Simulation summary

Q: What does PBEsol give for a sheet of ZrSnS4 (+0.5% biaxial strain in its plane) (remark: doubtful: the gap is so narrow that the bands may be inverted)?
A: The average electron effective mass is 0.38 mₑ.

Q: What does HSE06 give for a two-dimensional crystal of ScAsSe2Te?
A: The calculated min. direct gap is 1.951 eV.

Q: What does PBE+D3(BJ) give for NaBiO2 (space group P4mm, No. 99) (remark: without LO-TO splitting)?
A: The highest Γ-point phonon frequency is 384 1/cm.

Task: estimate the r2SCAN result for RuFeTe2Se2 (space group P2/m) (+1.5% biaxial strain in the (100) plane, other dimensions held) (remark: doubtful).
Answer: lowest ω_opt(Γ) (< 0 if imaginary) 112.1 1/cm

As measured, unstrained SnO (tP4, P4/nmm) has a static permittivity of 9.72.
Task: estimate the PBE+D3(BJ) result for SnO (space group Pmn21, No. 31) (+1.8% [001]/[100] shear strain).
Answer: static dielectric constant κ 15

Q: What does PBE give for Li3Ag (space group P63/mmc, No. 194)?
A: The volume is 17 Å3/atom.

Q: What does r2SCAN give for Ni4TiZrSi4 (space group Cmmm, No. 65)?
A: The average DOS within approximately ±0.2 eV of the Fermi level is 0.632 states/eV per atom.

Task: estimate the PET-OMat-S (machine-learned potential) result for WP (space group P-6m2, No. 187) (biaxial ε∥ = -1.5%, (0001) plane).
Answer: energy difference ΔE with respect to the unstrained lattice 8.331 meV atom⁻¹ and ⟨σ∥⟩ (tension positive) -5.974 GPa

Q: What does PBEsol give for VSi5C6 (space group P-4m2, No. 115) (at 7.5 GPa)?
A: The volume is 10 Å3/atom.

Q: What does PBEsol give for IrCu (space group P-6m2, No. 187) (+2.25% biaxial strain in (0001), no Poisson relaxation) (remark: without LO-TO splitting)?
A: The highest Γ-point phonon frequency is 232 1/cm.

Task: estimate the PBEsol result for Al2AsSb (space group F-43m, No. 216) (biaxial ε∥ = -1.5%, (001) plane).
Answer: density 4.057 g/cm^3, ⟨dNN⟩ 2.517 Å, smallest first-neighbour distance of aluminum 2.481 Å, distance from aluminum to the furthest atom in its first coordination sphere 2.627 Å and relative change in the (001) interplanar spacing 1.484 %

Q: What does PBE give for Dy3Ru4Ni3Ga4 (space group Immm, No. 71)?
A: The formation energy from the elements is -0.4 eV atom⁻¹.

Task: estimate the GFN1-xTB (tight binding) result for LiCuZr4S8 (space group F-43m, No. 216).
Answer: volume 20 Å3/atom

Task: estimate the HSE06 result for Al2SeS (space group R3m).
Answer: calculated Eg 2.0 eV

Q: What does LAK give for VNI (space group Cmmm, No. 65) (at 6 GPa)?
A: The magnetization M is 0.3 μB/atom.

In experiments on unstrained NiCr2O4 (spinel, Fd-3m), the optical gap is 1.8 eV (ceramic, 298 K, direct-transition plot, UV-Vis absorption).
Q: What does r2SCAN give for spinel NiCr2O4 (space group Fd-3m, No. 227) (biaxial ε∥ = +4.5%, (001) plane)?
A: The calculated Eg is 0.0 eV.